Calculated properties

Sr2RuInO6 in Fm-3m | DFT-PBEsol (remark: not the ground state; doubtful: the gap is so narrow that the bands may be inverted) | CBM effective mass 1.45 m_0
MgSnF6 (magnesium hexafluorostannate) in #225 | DFT-PBEsol | CBM effective mass 0.61 m_0
CsKBr2 in R-3m | BLYP+D3 | CBM effective mass 0.38 m_0
GaAsO3 in #160 | DFT-HSE06 | CBM effective mass 0.36 m_0
CaCdPH in #166 | DFT-PBEsol | CBM effective mass 0.49 m_0
Rb2Pt3Te4 in Fmmm | DFT-r2SCAN | CBM effective mass 0.49 m_0
La6IrO12 in #148 | MGGAC (remark: doubtful) | CBM effective mass 3.92 m_0
Lu2TeH4 in #166 | optB86b-vdW+SOC | CBM effective mass 0.64 m_0
B4PAsSb2 in #25 | rev-vdW-DF2 (remark: doubtful: the gap is so narrow that the bands may be inverted) | CBM effective mass 0.34 m_0
CsZnP in #187 | PBEsol+D3(BJ)+SOC | CBM effective mass 0.15 m_0
Mg3SeO2 in #36 | r²SCAN-L | CBM effective mass 0.27 m_0
Ag2SiO3 (silver metasilicate) in #14 | DFT-PBEsol | CBM effective mass 0.62 m_0